DFT results

At the hybrid DFT (HSE06) level, ZnO (space group F4̄3m, No. 216) shows a computed bandgap energy of 2.37 eV. As measured, it has a band gap of 3.27 eV (zinc blende).